At the HSE06 level, interstitially incorporated C close to where the SiO2 film meets the 4H-SiC(1-100) substrate (1.0 Å into amorphous SiO2 from interface 1, bonded to 1 C + 1 O at charge +2 and to 1 O at charge -2) (remark: one site in one model; includes a wider rearrangement of the stack; its rebonding leaves an atom further out short of a bond; this method missed its lab check) shows an ε(+1/0) − E_VBM, 4H-SiC of 1.50 eV, an EC − ε(+1/0) of 4H-SiC of 1.63 eV, an ε(+1/0) − E_VBM, a-SiO2 of 3.68 eV, an energy from the +1/0 transition level up to the amorphous SiO2 CBM of 3.79 eV, an ε(0/-1) − E_VBM, 4H-SiC of 2.77 eV and an EC − ε(0/-1) of 4H-SiC of 0.36 eV.